crystal	space group	method	result
HfCuBi	Pmma	r2SCAN+rVV10	Hf 5d electron count per atom (filled states) 3.1; occupied Hf 5d band center relative to the Fermi level -2.32 eV; Cu 3d electron count per atom (filled states) 9.6; occupied Cu 3d band center relative to the Fermi level -3.65 eV; Bi 6s electron count per atom (filled states) 1.8; occupied Bi 6s band center relative to the Fermi level -10.79 eV
SrAu3Si	P4/nmm	r²SCAN	DOS at E_F with SOC 0.44 per eV per atom
Rh3PuO6	Cmmm	r²SCAN	nearest-neighbour Rh–O distance 1.98 Å; nearest-neighbour Pu–O distance 2.28 Å
β-NaGaO2	-	r2SCAN + spin-orbit coupling	SOC-induced valence-band spin splitting 0.00 meV; spin splitting of the conduction band 0.00 meV
C17H12F12N12	I-4	HSE	calculated smallest direct band-gap energy E_g,dir 6.30 eV; calculated E_g^SOC 6.28 eV
SrLa4As5	Immm	r2SCAN+rVV10	shear modulus G 30.8 GPa; elastic modulus 79.8 GPa; Poisson's ratio ν 0.29; ρ_calc 5.68 g cm⁻³; inverse volume compressibility 64.4 GPa; universal anisotropy factor A_U 1.2
KMnVS3	Cmcm	r²SCAN	effective mass of holes in the c direction 0.18 m_0; m*_h,a 0.45 m_0
BaMoO4Cl	C2/m	r2SCAN+rVV10 shifted to the HSE06 gap	direct optical absorption onset E_onset at 1 μm⁻¹ 4.27 eV; calculated blueshift of the absorption onset from the bandgap 0.23 eV; direct optical absorption onset E_onset at 10 μm⁻¹ 6.26 eV; α_dir(589 nm) 0.00 per μm; ideal solar cell efficiency for a 0.5 μm thick absorber with direct absorption only 0.0 %
Sr2In2Sn3	C2/m	r²SCAN	bulk modulus B 40 GPa
C12H8CuN4S2	C2/c	r2SCAN+rVV10 shifted to the HSE06 gap	n(589 nm) at 33° from c 1.68; n (E ∥ b, λ = 589 nm) 1.99; refractive index at 589 nm for light polarized at 36° to a 2.12
Co4Ir5	Immm	r²SCAN	nearest-neighbour Co–Ir distance 2.57 Å; NN Ir–Ir separation 2.60 Å
YbSeO4	Cmcm	r²SCAN	mean Yb Bader volume 14.2 Å^3; mean Se Bader volume 8.7 Å^3; mean O Bader volume 15.1 Å^3
TlFeCl3	C2/m	r2SCAN+U+rVV10 shifted to the HSE06 gap	refractive index in the long-wavelength limit 1.89; optical dielectric constant 3.58; real refractive index (589 nm) 1.94; birefringence in the long-wavelength limit 0.051; birefringence (λ = 589 nm) 0.057; reciprocal dispersive power 26
Na2MnSe2S	C2/m	r²SCAN	atomic volume 20.8 Å³/atom
MgIn8Ga6	R-3	r²SCAN	imaginary dielectric function ε_2 (interband only) at 0.5 eV 121; imaginary dielectric function ε_2 (interband only) at 0.75 eV 78; imaginary dielectric function ε_2 (interband only) at 1 eV 65; imaginary dielectric function ε_2 (interband only) at 1.25 eV 64; imaginary dielectric function ε_2 (interband only) at 1.5 eV 45; imaginary dielectric function ε_2 (interband only) at 2 eV 26
BaZnSi	P63/mmc	r²SCAN	mean interband ε″ (800–2500 nm) 14
ZrGaSn	Cmcm	r²SCAN	mean Zr Bader volume 16.2 Å^3; mean Ga Bader volume 21.3 Å^3; mean Sn Bader volume 24.4 Å^3
NiRhPd4	C2/m	r²SCAN	nearest-neighbour Ni–Pd distance 2.64 Å; nearest-neighbour Rh–Pd distance 2.68 Å
Pa3Ni4Si4	Immm	r²SCAN	mean Pa Bader volume 20.3 Å^3; mean Ni Bader volume 14.3 Å^3; mean Si Bader volume 15.4 Å^3
BiBSe3O9	P21/c	r²SCAN	Bi 6s electron count per atom (filled states) 1.9; barycentre of the filled part of the Bi 6s band referenced to the valence band edge E_v -8.09 eV; Bi 6p electron count per atom (filled states) 1.2; barycentre of the filled part of the Bi 6p band referenced to the valence band edge E_v -4.19 eV; B 2p electron count per atom (filled states) 1.0; barycentre of the filled part of the B 2p band referenced to the valence band edge E_v -6.13 eV
parahopeite (Zn3(PO4)2·4H2O)	-	HSE	calculated smallest direct band-gap energy E_g,dir 6.11 eV; calculated E_g^SOC 6.01 eV
Fr2WF7	C2/c	HSE	calculated electronic band gap 2.17 eV
ordered Rb1.5K0.5PdAs	Pm	r2SCAN+rVV10	Pd 4d PDOS at E_F (states/eV/Pd atom) 0.38; As 4s PDOS at E_F (states/eV/As atom) 0.001; As 4p PDOS at E_F (states/eV/As atom) 0.70
Tb2Ti3Si4	P4_12_12	r²SCAN	shear modulus G 83.5 GPa; elastic modulus 203 GPa; Poisson's ratio ν 0.21; ρ_calc 5.89 g cm⁻³; inverse volume compressibility 118 GPa; universal anisotropy factor A_U 0.11
Sr2In7Ge	P-4m2	r²SCAN	Sr 4d PDOS at E_F (states/eV/Sr atom) 0.13; In 5s PDOS at E_F (states/eV/In atom) 0.036; In 5p PDOS at E_F (states/eV/In atom) 0.16; Ge 4s PDOS at E_F (states/eV/Ge atom) 0.088; Ge 4p PDOS at E_F (states/eV/Ge atom) 0.24
SrEuZrTiO6	F-43m	r²SCAN	mean Sr Bader volume 16.5 Å^3; mean Eu Bader volume 17.8 Å^3; mean Zr Bader volume 9.5 Å^3; mean Ti Bader volume 6.6 Å^3; mean O Bader volume 13.3 Å^3
Sr2CuO2Se	P4/mmm	r²SCAN	band gap pressure coefficient 76.3 meV/GPa; calculated hydrostatic deformation potential of the gap (dE_g/dlnV) -5.86 eV; calculated rate of change of the minimum vertical gap with the natural logarithm of volume -5.86 eV; d ln M/d ln V 0.10; inverse volume compressibility 76.8 GPa
Ce3AgS6	Cmc2_1	HSE	calculated electronic band gap 0.22 eV
Ba2Rh4InSn3	P-4m2	r²SCAN	In 5p electron count per atom (filled states) 2.0; occupied In 5p band center relative to the Fermi level -3.18 eV; Sn 5s electron count per atom (filled states) 1.5; occupied Sn 5s band center relative to the Fermi level -7.72 eV; Sn 5p electron count per atom (filled states) 2.8; occupied Sn 5p band center relative to the Fermi level -2.91 eV
AgSc2S4	Fd-3m	r²SCAN	volume-normalized absorption cross section of a small nanosphere in water (400–700 nm) 3.8 μm²/μm³; volume-normalized absorption cross section of a small nanosphere in water (700–1350 nm) 21 μm²/μm³
HfNi6Al	P4/mmm	r²SCAN	magnetic moment 0.07 μ_B/atom
BaIrAs2	Cmcm	r²SCAN	R(450 nm) 43 %; R(550 nm) 44 %; R(633 nm) 44 %; R(650 nm) 44 %